Calculated properties

Q: What does vdW-DF2 give for TaVCN in P$\bar{6}$?
A: The DOS within ~0.4 eV of E$_F$ is 0.424 states/eV per atom.

Q: What does BLYP give for VNbO$_2$Se$_2$ in Cmmm?
A: The DOS within ~0.4 eV of E$_F$ is 0.598 states/eV per atom and the maximum atom-resolved spin moment is 1.052 μB.

Q: What does PBEsol give for WNiSi in Amm2 (+1.5% shear strain between [010] and [100])?
A: The DOS within ~0.4 eV of E$_F$ is 0.612 states/eV per atom.

Task: estimate the PBE result for Mn$_3$IrO (manganese iridium oxide) in P$\bar{4}$m2.
Answer: DOS within ~0.4 eV of E$_F$ 0.638 states/eV per atom, spin polarisation of the electronic states near the Fermi level -3.29 % and maximum atom-resolved spin moment 3.567 μB

Q: What does PBE give for ZrSi$_5$C$_3$Ge$_3$ in P3m1?
A: The DOS within ~0.4 eV of E$_F$ is 0.220 states/eV per atom.

Q: What does PBE give for intermetallic PtCdPb in P$\bar{4}$3m?
A: The DOS within ~0.4 eV of E$_F$ is 0.460 states/eV per atom.

Q: What does PBE give for Hf$_3$Ti$_2$NbN$_6$ (hafnium titanium niobium nitride) in Amm2 (+4.5% [100] uniaxial strain)?
A: The DOS within ~0.4 eV of E$_F$ is 0.399 states/eV per atom.

Task: estimate the WC result for orthorhombic Co$_2$P (remark: doubtful).
Answer: DOS within ~0.4 eV of E$_F$ 0.922 states/eV per atom

Q: What does PBE give for Ta7NbC8 in C2/m (+2% biaxial strain in the (001) plane, other dimensions held)?
A: The DOS within ~0.4 eV of E$_F$ is 0.340 states/eV per atom, the elastic strain energy is 20.60 meV/atom and the average in-plane stress (σ$_{xx}$ + σ$_{yy}$)/2 (tensile > 0) is 14.05 GPa.

Task: estimate the r2SCAN result for Hf4S2Se3Te3 in P3m1 (+2% uniaxial strain along [1-100]).
Answer: DOS within ~0.4 eV of E$_F$ 0.132 states/eV per atom

Q: What does PW91 give for Co7PtPd6 in P4/mmm?
A: The DOS within ~0.4 eV of E$_F$ is 1.204 states/eV per atom, the spin polarisation of the electronic states near the Fermi level is -75.52 % and the maximum atom-resolved spin moment is 1.927 μB.

Q: What does r2SCAN give for ScBa2Cu3O7 in Pmmm (remark: doubtful)?
A: The DOS within ~0.4 eV of E$_F$ is 0.219 states/eV per atom.

Task: estimate the PBE result for SnSi$_7$C$_4$Ge$_4$ in P3m1.
Answer: DOS within ~0.4 eV of E$_F$ 0.278 states/eV per atom

Task: estimate the LAK result for NbTiSi$_4$ (niobium titanium silicide) in C2/m.
Answer: DOS within ~0.4 eV of E$_F$ 0.345 states/eV per atom

Task: estimate the optB88-vdW result for SnSi$_3$ (tin silicide) in P3m1 (shear strain of +3% between the [11$\bar{2}$0] and [0001] directions).
Answer: DOS within ~0.4 eV of E$_F$ 0.161 states/eV per atom

Task: estimate the r2SCAN result for TaTi$_2$C$_2$Si in P3m1.
Answer: DOS within ~0.4 eV of E$_F$ 0.312 states/eV per atom

Q: What does r2SCAN give for LiAlMn4Se8 in F-43m (remark: not the ground state)?
A: The DOS within ~0.4 eV of E$_F$ is 0.371 states/eV per atom, the spin polarisation of the electronic states near the Fermi level is 99.73 % and the maximum atom-resolved spin moment is 3.944 μB.

Task: estimate the PBEsol result for Ti3Al3C5 in P63/mmc (+2% biaxial strain in the (0001) plane, other dimensions held).
Answer: DOS within ~0.4 eV of E$_F$ 0.145 states/eV per atom, elastic strain energy 13.53 meV/atom and average in-plane stress (σ$_{xx}$ + σ$_{yy}$)/2 (tensile > 0) 10.55 GPa

Task: estimate the PBE+D3(BJ) result for TaMoS$_2$Se$_2$ in P3m1.
Answer: DOS within ~0.4 eV of E$_F$ 0.348 states/eV per atom

Task: estimate the WC result for PdRu5GeSi5 in P4mm.
Answer: DOS within ~0.4 eV of E$_F$ 0.556 states/eV per atom

Task: estimate the optB88-vdW result for W$_3$Mo$_2$Si$_{10}$ (tungsten molybdenum silicide) in Fmmm (shear strain of +2.4% between the [100] and [001] directions).
Answer: DOS within ~0.4 eV of E$_F$ 0.119 states/eV per atom

Task: estimate the PBE result for ZrWTe$_4$ (zirconium tungsten telluride) in Pc.
Answer: DOS within ~0.4 eV of E$_F$ 0.615 states/eV per atom

Q: What does rSCAN give for Ta$_2$VC$_3$ (tantalum vanadium carbide) in C2/c (shear strain of +2.25% between the [100] and [010] directions)?
A: The DOS within ~0.4 eV of E$_F$ is 0.423 states/eV per atom.

Task: estimate the PBEsol result for intermetallic AuInSn in Amm2 (-2% [001] uniaxial strain).
Answer: DOS within ~0.4 eV of E$_F$ 0.370 states/eV per atom, elastic strain energy 1.945 meV/atom and applied uniaxial stress (σ > 0 for tension) -0.918 GPa